hydroxylated monoclinic HfO2(-111) surface (2.3 terminal OH/nm², 2.3 bridging OH/nm²), surface Hf atom (bonded to 6 O, and to O of the adsorbate; 1.6 Å below the adsorbate-free surface's top heavy atom; one of 2 alike) beside intact adsorbed Si(OEt)4, θ = 0.76 nm⁻² / r2SCAN+rVV10 / distance from Hf to its nearest bonded O neighbour: 2.03 Å / longest Hf–O bond length: 2.26 Å / Hf–O bond length to the adsorbate: 2.16 Å